DFT results

carborundum (space group P63mc, no. 186), V on Si's site at the double Shockley stacking fault (6,2) on (0001), 4H polytype, Zhdanov numbers counted towards the Si face, charge +1, relative to its cubic site in the bulk on the polar fault's lower-energy side / r²SCAN (VASP) (remark: not checked against measurements; uncertain by about 0.01 eV from the potential step across the fault) / site energy E_site in cubic (ABC) stacking at a distance of 0.9 Å from the central plane of the fault in the anion-face direction 0.082 eV / E_site at d = 1.6 Å from the fault center (cation-face side, cubic layer) 0.144 eV / site energy E_site in cubic (ABC) stacking at a distance of 3.5 Å from the central plane of the fault in the anion-face direction 0.037 eV / E_site at d = 4.1 Å from the fault center (cation-face side, cubic layer) 0.208 eV / site energy at 13.5 Å from the fault center toward the anion face (hexagonal stacking) 0.015 eV
germanium (space group Fd-3m, no. 227), N on Ge's site at the intrinsic stacking fault on (111), charge +1, relative to its site in the bulk / r²SCAN (VASP) (remark: not checked against measurements) / segregation energy in a hexagonally stacked layer 0.4 Å from the fault centre -0.009 eV / segregation energy in a hexagonally stacked layer 2.9 Å from the fault centre 0.033 eV / E_site at d = 3.7 Å from the fault center (cubic layer) -0.017 eV / E_site at d = 10.3 Å from the fault center (cubic layer) 0.004 eV
gallium monoarsenide (space group F-43m, no. 216), Ca on Ga's site at the extrinsic stacking fault on (111), charge -1, relative to its site in the bulk on the polar fault's lower-energy side / r²SCAN (VASP) (remark: not checked against measurements; uncertain by about 0.005 eV from the potential step across the fault) / site energy E_site in cubic (ABC) stacking at a distance of 1.2 Å from the central plane of the fault in the anion-face direction -0.110 eV / site energy at 2.0 Å from the fault center toward the cation face (hexagonal stacking) -0.069 eV / site energy at 4.5 Å from the fault center toward the anion face (hexagonal stacking) -0.073 eV / E_site at d = 5.3 Å from the fault center (cation-face side, cubic layer) -0.114 eV / E_site at d = 8.6 Å from the fault center (cation-face side, cubic layer) 0.002 eV